When gold(II) sulfate (Pbca, No. 61) is calculated with r²SCAN+rVV10, the shear modulus is 12 GPa and the Young's modulus is 31 GPa.
When Al2Te5 (C2/m) is calculated with r²SCAN+rVV10, the shear modulus is 13 GPa and the Young's modulus is 33 GPa.
When ZrVTc₂ (Fm3̄m, No. 225) is calculated with DFT (r2SCAN), the shear modulus is 86 GPa and the Young's modulus is 227 GPa.
We ran DFT (r2SCAN) on Sc₇Ir₂S₂ (Imm2, No. 44) and found that its shear modulus is 44 GPa and its Young's modulus is 115 GPa.
When Nb₂Te₂Se (C2/m, No. 12) is calculated with r²SCAN+rVV10, the shear modulus is 45 GPa and the Young's modulus is 111 GPa.
We ran DFT (r2SCAN) on Cd24Zn7VO32 (Cm) and found that its shear modulus is 20 GPa and its Young's modulus is 57 GPa.
We ran DFT (r2SCAN) on ScNiAl (P6̄2m, No. 189) and found that its shear modulus is 32 GPa and its Young's modulus is 87 GPa.
When PbBiNi₂O₆ (R3, No. 146) is calculated with DFT (r2SCAN), the shear modulus is 62 GPa and the Young's modulus is 162 GPa.
We ran DFT (r2SCAN) on D019 Sc₃In and found that its shear modulus is 43 GPa and its Young's modulus is 106 GPa.
When Nb2AlB6 (P6/mmm) is calculated with DFT (PBEsol), the shear modulus is 159 GPa and the Young's modulus is 392 GPa.
We ran DFT (r2SCAN) on Y3CoO6 (Cmc21) and found that its shear modulus is 60 GPa and its Young's modulus is 158 GPa.
When MgCuGa (Amm2, No. 38) is calculated with DFT (r2SCAN), the shear modulus is 42 GPa and the Young's modulus is 107 GPa.
When Ag₂MgSiSe₄ (Pc, No. 7) is calculated with r²SCAN+rVV10, the shear modulus is 13 GPa and the Young's modulus is 37 GPa.
When CaMg2As2 (P-3m1) is calculated with r²SCAN+rVV10, the shear modulus is 41.6 GPa and the Young's modulus is 100 GPa.
When CaF2-type nickel disilicide is calculated with DFT (r2SCAN), the shear modulus is 58 GPa and the Young's modulus is 156 GPa.
We ran DFT (r2SCAN) on WBe₁₆Sn₇Ge₈As₃₂ (P4̄, No. 81) and found that its shear modulus is 50 GPa and its Young's modulus is 123 GPa.